## amorphous gallium-zinc oxide (5:1 Ga:Zn), Ga atom (bonded to 5 O; 3.97 Å from the defect) at interstitial H (charge -1; as a hydroxyl; nearest metals Ga at 2.4 Å, Ga at 2.5 Å, Ga at 2.6 Å, Ga at 3.1 Å and Ga at 3.2 Å)
r2SCAN results
remark: such values missed their lab check; a learned potential made the glass; metals trap two of the electrons; includes a lasting rearrangement of the glass
NQCC C_Q for Ga-71: 11.6 MHz
electric field gradient asymmetry parameter: 0.65